We ran r²SCAN on Zr4InSnC2 (P-6m2) and found that its electronic density of states at the Fermi level N(E_F) is 0.33 per eV per atom.
We ran r²SCAN on Pd7P3 (R-3) and found that its electronic density of states at the Fermi level N(E_F) is 0.35 per eV per atom.
We ran r²SCAN+rVV10 on LaBi2Cu2O4Te2 (I4/mmm) and found that its electronic density of states at the Fermi level N(E_F) is 0.18 per eV per atom.
We ran r²SCAN on Sc2Ni3Ge (P6_3/mmc) and found that its electronic density of states at the Fermi level N(E_F) is 0.46 per eV per atom.
When Ca2Pd3Ga4Si (P-4m2) is calculated with r²SCAN, the electronic density of states at the Fermi level N(E_F) is 0.40 per eV per atom.
When ZrTiTe4 (P2/m) is calculated with r²SCAN+rVV10, the electronic density of states at the Fermi level N(E_F) is 0.33 per eV per atom.
When Ti2Nb3Sn2 (C2/m) is calculated with r²SCAN, the electronic density of states at the Fermi level N(E_F) is 0.77 per eV per atom.
We ran r²SCAN on La2Cu4Ga3Si (P-4m2) and found that its electronic density of states at the Fermi level N(E_F) is 0.48 per eV per atom.